With RPBE on r2SCAN geometries, we obtain for Be diffusion via vacancies in Cu (space group Fm-3m) (substitutional on the Cu site, paired with V_Cu) (remark: the same calculation in r2SCAN missed its lab check on differences between solutes) an activation energy for diffusion including vacancy formation, thermal equilibrium vacancies of 1.50 eV and a Q at fixed vacancy concentration of 0.54 eV.

Calculations on Ni diffusion via vacancies in Al2Au (space group Fm-3m) (Al-substitutional, in a pair with V_Al, rich limits at Δμi = 0 or zero vacancy formation energy, whichever is reached first, without other compounds) with RPBE on r2SCAN geometries (remark: the same calculation in r2SCAN missed its lab check; an upper bound; diffusion in real samples may be far faster) yield a Q with thermal equilibrium vacancies (Au-rich limit) of 1.41 eV and a Q with thermal equilibrium vacancies (Al-rich limit) of 2.03 eV.

Calculations on Al diffusion via vacancies in Ni2Si (space group Pnma) (substitutional on the Ni site, paired with a Ni vacancy, b < a < c setting, chemical potentials limited by the elemental phases or spontaneous vacancy formation, competing compounds neglected) with optB86b-vdW on r2SCAN geometries (remark: the same calculation in r2SCAN missed its lab check; diffusion in real samples may be far faster) yield a Q with thermal equilibrium vacancies (Ni-rich limit) of 2.28 eV and a Q with thermal equilibrium vacancies (Si-rich limit) of 1.47 eV.

With PBEsol on r2SCAN geometries, we obtain for Cd migration by the vacancy mechanism in Ni2Al3 (space group P-3m1) (on Al's site, paired with a vacancy of Al, rich limits set by the pure elements or spontaneous vacancies, ignoring other compounds) (remark: the same calculation in r2SCAN missed its lab check; an upper bound; diffusion in real samples may be far faster) a Q with thermal equilibrium vacancies (Ni-rich limit) of 2.69 eV and a Q with thermal equilibrium vacancies (Al-rich limit) of 3.73 eV.

Calculations on Ni diffusion via vacancies in HfC (space group Fm-3m) (C-substitutional, in a pair with V_C, rich limits at Δμi = 0 or zero vacancy formation energy, whichever is reached first, without other compounds) with PBEsol on r2SCAN geometries (remark: the same calculation in r2SCAN missed its lab check; diffusion in real samples may be far faster) yield a Q with thermal equilibrium vacancies (Hf-rich limit) of 2.83 eV and a Q with thermal equilibrium vacancies (C-rich limit) of 4.05 eV.

Calculations on Cr migration by the vacancy mechanism in ScAl (space group Pm-3m) (on Sc's site, paired with a vacancy of Sc, rich limits set by the pure elements or spontaneous vacancies, ignoring other compounds) with PBEsol on r2SCAN geometries (remark: the same calculation in r2SCAN missed its lab check; the whole cell distorts, so it may depend on the cell's size; an upper bound; diffusion in real samples may be far faster) yield a Q with thermal equilibrium vacancies (Sc-rich limit) of 2.82 eV and a Q with thermal equilibrium vacancies (Al-rich limit) of 1.89 eV.

Calculations on Ca diffusion via vacancies in HfB2 (space group P6/mmm) (Hf-substitutional, in a pair with V_Hf, rich limits at Δμi = 0 or zero vacancy formation energy, whichever is reached first, without other compounds) with RPBE on r2SCAN geometries (remark: the same calculation in r2SCAN missed its lab check; may not be converged with the cell's size; diffusion in real samples may be far faster) yield a Q with thermal equilibrium vacancies (Hf-rich limit) of 10.69 eV and a Q with thermal equilibrium vacancies (B-rich limit) of 7.75 eV.

Calculations on Ni diffusion via vacancies in Al2Pt (space group Fm-3m) (Al-substitutional, in a pair with V_Al, rich limits at Δμi = 0 or zero vacancy formation energy, whichever is reached first, without other compounds) with PBEsol on r2SCAN geometries (remark: the same calculation in r2SCAN missed its lab check; diffusion in real samples may be far faster) yield a Q with thermal equilibrium vacancies (Pt-rich limit) of 2.11 eV and a Q with thermal equilibrium vacancies (Al-rich limit) of 3.41 eV.

Calculations on Cu diffusion via vacancies in Ag (space group Fm-3m) (substitutional on the Ag site, paired with V_Ag) with r2SCAN (remark: this method missed its lab check on differences between solutes) yield an activation energy for diffusion including vacancy formation, thermal equilibrium vacancies of 1.44 eV and a Q at fixed vacancy concentration of 0.60 eV.

With PBEsol on r2SCAN geometries, we obtain for Mg migration by the vacancy mechanism in Ru2Al3 (space group I4/mmm) (on Al's site, paired with a vacancy of Al, rich limits set by the pure elements or spontaneous vacancies, ignoring other compounds) (remark: the same calculation in r2SCAN missed its lab check; an upper bound; diffusion in real samples may be far faster) a Q with thermal equilibrium vacancies (Ru-rich limit) of 2.93 eV and a Q with thermal equilibrium vacancies (Al-rich limit) of 4.05 eV.

Calculations on La diffusion via vacancies in HfN (space group Fm-3m) (Hf-substitutional, in a pair with V_Hf, rich limits at Δμi = 0 or zero vacancy formation energy, whichever is reached first, without other compounds) with PBEsol on r2SCAN geometries (remark: the same calculation in r2SCAN missed its lab check; diffusion in real samples may be far faster) yield a Q with thermal equilibrium vacancies (Hf-rich limit) of 6.48 eV and a Q with thermal equilibrium vacancies (N-rich limit) of 4.59 eV.

With RPBE on r2SCAN geometries, we obtain for Ge diffusion via vacancies in MoP (space group P-6m2) (P-substitutional, in a pair with V_P, rich limits at Δμi = 0 or zero vacancy formation energy, whichever is reached first, without other compounds) (remark: the same calculation in r2SCAN missed its lab check; diffusion in real samples may be far faster) a Q with thermal equilibrium vacancies (Mo-rich limit) of 3.33 eV and a Q with thermal equilibrium vacancies (P-rich limit) of 4.58 eV.

Calculations on vanadium diffusion via vacancies in Ni3Si (space group Pm-3m) (Ni-substitutional, in a pair with V_Ni, rich limits at Δμi = 0 or zero vacancy formation energy, whichever is reached first, without other compounds) with RPBE on r2SCAN geometries (remark: the same calculation in r2SCAN missed its lab check; an upper bound; diffusion in real samples may be far faster) yield a Q with thermal equilibrium vacancies (Ni-rich limit) of 2.21 eV and a Q with thermal equilibrium vacancies (Si-rich limit) of 1.65 eV.

Calculations on Ag diffusion via vacancies in AlOs (space group Pm-3m) (Al-substitutional, in a pair with V_Al, rich limits at Δμi = 0 or zero vacancy formation energy, whichever is reached first, without other compounds) with PBEsol on r2SCAN geometries (remark: the same calculation in r2SCAN missed its lab check; an upper bound; diffusion in real samples may be far faster) yield a Q with thermal equilibrium vacancies (Os-rich limit) of 4.93 eV and a Q with thermal equilibrium vacancies (Al-rich limit) of 5.63 eV.

Calculations on Re diffusion via vacancies in Ti2CN (space group I41/amd) (alloy with ordered site occupancy, diffusing atom at a Ti lattice site, forming a pair with a missing Ti atom) with PBEsol on r2SCAN geometries (remark: the same calculation in r2SCAN missed its lab check; diffusion in real samples may be far faster) yield a Q with thermal equilibrium vacancies (relative to bulk Ti) of 10.11 eV.

With PBEsol on r2SCAN geometries, we obtain for vanadium diffusion via vacancies in Al2Cu (space group I4/mcm) (Al-substitutional, in a pair with V_Al, rich limits at Δμi = 0 or zero vacancy formation energy, whichever is reached first, without other compounds) (remark: the same calculation in r2SCAN missed its lab check; an upper bound; diffusion in real samples may be far faster) a Q with thermal equilibrium vacancies (Cu-rich limit) of 1.93 eV and a Q with thermal equilibrium vacancies (Al-rich limit) of 2.19 eV.

Calculations on Os diffusion via vacancies in Au (space group Fm-3m) (substitutional on the Au site, paired with V_Au) with optB86b-vdW on r2SCAN geometries (remark: the same calculation in r2SCAN missed its lab check on differences between solutes; a moment differs between the k-meshes) yield an activation energy for diffusion including vacancy formation, thermal equilibrium vacancies of 2.23 eV and a Q at fixed vacancy concentration of 1.62 eV.

With r2SCAN, we obtain for Zn diffusion via vacancies in ZrB2 (space group P6/mmm) (Zr-substitutional, in a pair with V_Zr, rich limits at Δμi = 0 or zero vacancy formation energy, whichever is reached first, without other compounds) (remark: this method missed its lab check; may not be converged with the cell's size; diffusion in real samples may be far faster) a Q with thermal equilibrium vacancies (Zr-rich limit) of 9.80 eV and a Q with thermal equilibrium vacancies (B-rich limit) of 6.60 eV.

With RPBE on r2SCAN geometries, we obtain for Ag diffusion via vacancies in RhSi (space group Pnma) (substitutional on the Rh site, paired with a Rh vacancy, b < a < c setting, chemical potentials limited by the elemental phases or spontaneous vacancy formation, competing compounds neglected) (remark: the same calculation in r2SCAN missed its lab check; an upper bound; diffusion in real samples may be far faster) a Q with thermal equilibrium vacancies (Rh-rich limit) of 5.21 eV and a Q with thermal equilibrium vacancies (Si-rich limit) of 3.63 eV.

With RPBE on r2SCAN geometries, we obtain for Cr migration by the vacancy mechanism in ZrC (space group Fm-3m) (on Zr's site, paired with a vacancy of Zr, rich limits set by the pure elements or spontaneous vacancies, ignoring other compounds) (remark: the same calculation in r2SCAN missed its lab check; a lower path may be missing; diffusion in real samples may be far faster) a Q with thermal equilibrium vacancies (Zr-rich limit) of 9.91 eV and a Q with thermal equilibrium vacancies (C-rich limit) of 9.03 eV.

Calculations on Fe diffusion via vacancies in Ti2N (space group P42/mnm) (Ti-substitutional, in a pair with V_Ti, rich limits at Δμi = 0 or zero vacancy formation energy, whichever is reached first, without other compounds) with optB86b-vdW on r2SCAN geometries (remark: the same calculation in r2SCAN missed its lab check; diffusion in real samples may be far faster) yield a Q with thermal equilibrium vacancies (Ti-rich limit) of 5.74 eV and a Q with thermal equilibrium vacancies (N-rich limit) of 3.56 eV.

With r2SCAN, we obtain for Hf migration by the vacancy mechanism in Nb (space group Im-3m) (on Nb's site, paired with a vacancy of Nb) (remark: this method missed its lab check on differences between solutes) an activation energy for diffusion including vacancy formation, thermal equilibrium vacancies of 3.08 eV and a Q at fixed vacancy concentration of 0.29 eV.

With optB86b-vdW on r2SCAN geometries, we obtain for Mn migration by the vacancy mechanism in Ti3SiC2 (space group P63/mmc) (on Si's site, paired with a vacancy of Si) (remark: the same calculation in r2SCAN missed its lab check; diffusion in real samples may be far faster) a Q with thermal equilibrium vacancies (relative to bulk Si) of 3.12 eV.

Calculations on Cr diffusion via vacancies in TaSi2 (space group P6222) (Ta-substitutional, in a pair with V_Ta, rich limits at Δμi = 0 or zero vacancy formation energy, whichever is reached first, without other compounds) with RPBE on r2SCAN geometries (remark: the same calculation in r2SCAN missed its lab check; an upper bound; a lower path may be missing; diffusion in real samples may be far faster) yield a Q with thermal equilibrium vacancies (Ta-rich limit) of 8.21 eV and a Q with thermal equilibrium vacancies (Si-rich limit) of 6.88 eV.